Calculated properties

* CrWN2 in P-3m1: DFT (r2SCAN) net spin moment 0.0 Bohr magnetons per atom
* MoSi in Pm-3m, (110) surface: DFT (r2SCAN) E_vac − EF 4.7 eV